Simulation summary

PBEsol ΔSCF on r2SCAN+rVV10 geometries predicts that an O atom (bonded to 3 Pt of the surface) of the adsorbed product of the step MoO2Cl2 → MoOCl2* + O* on bare Pt(111) slab (adsorbed at a surface density of 0.94 × 10¹⁴ per cm²) (remark: its lab check passed, but had no case like this; the program warned about the relaxation's electronic state; the product may have lower forms) has an O 1s binding energy (referenced to the Fermi level, calibrated to one measured line) of 530.26 eV.